rev-vdW-DF2 run on HCl/W(110) finished: shortest Cl-W distance (adsorbate Cl, surface W) = 2.69 angstrom, length of the Cl–H bond in the adsorbed state = 1.31 angstrom
r²SCAN+rVV10 run on HCl adsorption on the pristine WC(0001) slab with W termination, coverage 1.14 per nm², intact (remark: at best metastable, as a reacted form is lower in r2SCAN+rVV10) finished: shortest adsorbate–surface Cl–W distance = 2.69 angstrom, largest Δr(Cl–H) upon adsorption = 0.016 angstrom